[r²SCAN] triclinic Ba2Zn7F18 in #2: mean onsite force constant of the barium atoms = 79 N/m, mean onsite force constant of the zinc atoms = 185 N/m, mean onsite force constant of the fluorine atoms = 102 N/m
[r²SCAN+rVV10] orthorhombic Hg2CdSe2S in #36: mean onsite force constant of the mercury atoms = 67 N/m, mean onsite force constant of the cadmium atoms = 90 N/m, mean onsite force constant of the selenium atoms = 112 N/m, mean onsite force constant of the sulfur atoms = 117 N/m
[r²SCAN] CdZn3S4 in P-43m: mean onsite force constant of the cadmium atoms = 113 N/m, mean onsite force constant of the zinc atoms = 103 N/m, mean onsite force constant of the sulfur atoms = 147 N/m
[r²SCAN] perovskite-type YRh3B in #221: mean onsite force constant of the yttrium atoms = 130 N/m, mean onsite force constant of the rhodium atoms = 169 N/m, mean onsite force constant of the boron atoms = 203 N/m